r2SCAN meta-GGA predicts that Sc2SbAsO6 (No. 6) has an excess enthalpy over a mechanical mixture of R3m ScAsO3 and R3m ScSbO3 of 3.135 meV/atom.